## Bi₂SnIn (space group Fm3̄m), 119Sn Mössbauer effect
r²SCAN+rVV10 results
isomer shift against CaSnO3 or SnO2 (Sn): 3.00 mm/s
quadrupole splitting (Sn): 0.00 mm/s